First-principles data

According to r²SCAN, ilmenite KSbO3 has a formation enthalpy of -1.78 eV per atom.